Computed values

HSE06@PBE run on Ag2PbSnSe4 [I-4] finished: computed minimum vertical band gap = 1.687 eV
HSE06@PBE run on orthorhombic SiSe2 [Ibam] finished: computed minimum vertical band gap = 2.857 eV
vdW-DF-C09 run on ZrSSe, sheet, +1.6% biaxial strain in its plane finished: computed minimum vertical band gap = 1.229 eV
GW (G₀W₀@LDA) run on PtHfS4 [#10], ε_biax = +1.6% in the (100) plane (remark: doubtful: the step to a band edge, which was taken from another method's bands, may not hold here) finished: computed minimum vertical band gap = 1.466 eV
HSE06@PBE run on ordered W0.5Mo0.5S0.5Se1.5 [#8], sheared by +5.4% between the [010] and [100] axes (remark: doubtful: the k-points may have missed a band edge, or a crossing of bands) finished: computed minimum vertical band gap = 1.780 eV
HSE06 run on WPbLi2O6 [#83], fixed Li2TiWO6 cell finished: computed minimum vertical band gap = 2.236 eV
HSE06@PBE run on ordered Sn0.25Ge0.75O2 [#71], ε_[010] = -2.4%, uniaxial finished: computed minimum vertical band gap = 3.173 eV
HSE06@PBE run on ordered Ga0.5Al0.5N [#156] finished: computed minimum vertical band gap = 3.971 eV
LDA run on AlGe2TaO6 [#225], at a pressure of 5 GPa finished: computed minimum vertical band gap = 1.976 eV
r2SCAN+D3(BJ) run on AlB7N8 [#42], at a pressure of 0.5 GPa finished: computed minimum vertical band gap = 4.309 eV
AM05 run on TiSiO4 (titanium orthosilicate) [#3] finished: computed minimum vertical band gap = 3.986 eV
LDA run on ordered ZrSe1.5S0.5, two-dimensional (2D) nanosheet finished: computed minimum vertical band gap = 0.404 eV
HSE06@PBE run on ZrGe3O8 [#21] finished: computed minimum vertical band gap = 4.303 eV
HSE06 run on 1T-stannic sulfide, [1-100] axis strained by +2%, remaining dimensions unchanged finished: computed minimum vertical band gap = 2.242 eV; vs observed: unstrained SnS2 (CdI2 type, P-3m1): smallest direct gap 2.88 eV (single crystal, forbidden direct transitions, optical absorption)
PBE+D3 run on NaMgF3 [Pnma], +4.5% uniaxial strain along [100] finished: computed minimum vertical band gap = 6.460 eV
PBE+D3(BJ) run on ordered Cd0.75Zn0.25Se [#156] finished: computed minimum vertical band gap = 0.672 eV
PBE0+D3(BJ)-ATM run on ordered Hg0.8Zn0.2S [#160], ε_biax = -2.4% in the (10-10) plane finished: computed minimum vertical band gap = 1.244 eV
HSE06@PBE run on ordered Cd0.75Zn0.25S [#156] finished: computed minimum vertical band gap = 2.094 eV
PBE0@PBE run on Hf3ZrSe8, sheet finished: computed minimum vertical band gap = 2.073 eV
HSE06@PBE run on Si3N4 (trisilicon tetranitride) [#227], fixed Ge3N4 cell finished: computed minimum vertical band gap = 4.018 eV; vs observed: unstrained Si3N4 (γ, spinel, Fd-3m): band gap 5.05 eV (direct)
rSCAN run on MoSeTe, sheet finished: computed minimum vertical band gap = 1.327 eV
HSE06 run on cubic SrF2 [Fm-3m], at 8 GPa finished: computed minimum vertical band gap = 9.493 eV
HSE06@PBE run on In2BP2As [#44] finished: computed minimum vertical band gap = 1.421 eV
HSE03 run on BiSb3SeTe5 [Cm], -3% biaxial strain in the (001) plane, other dimensions held finished: computed minimum vertical band gap = 0.298 eV
HSE06@PBE run on 3R-tungsten(IV) sulfide finished: computed minimum vertical band gap = 2.454 eV; vs observed: smallest direct gap 2.06 eV (3R, 77 K, A exciton transition energy, exciton binding not added)
HSE06@PBE run on ordered Se1.5S5.5As [#2] finished: computed minimum vertical band gap = 1.568 eV
PBEsol run on SiGe2N4 [#11], at a pressure of 12 GPa finished: computed minimum vertical band gap = 3.465 eV
r2SCAN run on HfZrPbSrO6 [#82] finished: computed minimum vertical band gap = 3.949 eV
GW (G₀W₀@PBE) run on MgZnGe2O6 [R3], on the lattice of MgZnSn2O6 finished: computed minimum vertical band gap = 3.528 eV
GW (G₀W₀@PBE) run on SnKSb [#186] finished: computed minimum vertical band gap = 0.463 eV
PBE run on TiSiC2 [#8], at a pressure of 2 GPa finished: computed minimum vertical band gap = 1.010 eV
PBEsol run on Sr2OF2 [Cmmm] finished: computed minimum vertical band gap = 3.057 eV